First-principles data

Task: estimate the HSE06 hybrid DFT result for monoclinic manganese chromium iodide (MnCrI4) (C2/m).
Answer: calculated band gap Eg 1.56 eV

Q: What does r2SCAN meta-GGA give for Ba3Ga4Al2 (C2/m)?
A: The Re(ε) at 633 nm is 4.3 and the dielectric loss factor ε″ at 633 nm wavelength is 16.

Q: What does r2SCAN+rVV10 give for tetragonal copper zinc telluride (CuZnTe2) (I-42d)?
A: The Re(ε) at 633 nm is 0.83 and the dielectric loss factor ε″ at 633 nm wavelength is 0.89.

Q: What does r2SCAN meta-GGA give for monoclinic Zr-Co-Pd compound Zr8Co2Pd (C2/m)?
A: The unsigned quadrupole coupling constant (QCC) of Pd is 95.9 MHz and the maximum palladium nuclear quadrupole resonance (NQR) frequency is 27.5 MHz.

Q: What does r2SCAN meta-GGA give for tetragonal manganese germanide (Mn2Ge) (I4/mmm)?
A: The average Bader charge of Mn is 0.47 e and the average Bader charge of Ge is -0.95 e.

Task: estimate the r2SCAN meta-GGA result for Ag5Cl2F3 (C2/m).
Answer: main component Vzz of the EFG tensor at Cl -3.07 ×10²¹ V/m², (Vxx − Vyy)/Vzz at the Cl site 0.13, unsigned quadrupole coupling constant (QCC) of Cl 6.07 MHz and maximum chlorine nuclear quadrupole resonance (NQR) frequency 3.04 MHz

Task: estimate the r2SCAN meta-GGA result for tetragonal Ba-Pt-Au-Zn compound BaPtAuZn2 (I4mm).
Answer: electronic density of states N(EF) with SO coupling 0.42 per eV per atom

Q: What does r2SCAN meta-GGA give for ZnGa2S4 (I-42m)?
A: The density of states effective mass for electrons is 0.24 m_0, the electron effective density of states (Nc) at 300 K is 2.9e+18 cm^-3, the splitting between the lowest and second-lowest conduction bands is 0.85 eV, the mh is 0.81 m_0, the hole density-of-states effective mass is 2.5 m_0 and the effective valence band density of states (300 K) is 9.9e+19 cm^-3.

Q: What does r2SCAN+rVV10 give for triclinic C15H19CuN3O2 (P-1)?
A: The calculated band gap Eg is 1.31 eV.

Task: estimate the r2SCAN meta-GGA result for tetragonal tantalum cobalt silicide (Ta4CoSi) (I422).
Answer: magnitude of ms(Co) with SOC 0.45 μ_B

Task: estimate the r2SCAN+U result for MnVF6 (P-1).
Answer: Mn 3d electron count per atom (filled states) 5.1, band center ε_3d − E_VBM of occupied Mn states -1.90 eV, V 3d electron count per atom (filled states) 2.7, band center ε_3d − E_VBM of occupied V states -4.18 eV, F 2p electron count per atom (filled states) 5.6 and band center ε_2p − E_VBM of occupied F states -4.48 eV

Task: estimate the r2SCAN meta-GGA result for orthorhombic Sc-Mg-Zr compound Sc3Mg2Zr2 (Cmmm).
Answer: unsigned quadrupole coupling constant (QCC) of Zr 25.8 MHz and maximum zirconium nuclear quadrupole resonance (NQR) frequency 7.56 MHz